Within mBJ, Sc$_2$InAlO$_6$ (R3) ((0001) biaxial strain, ε$_∥$ = +2%, ε$_⊥$ = 0) (remark: doubtful) is found to have a hole effective mass m$_h$* harmonically averaged over directions of 2.132 m_e.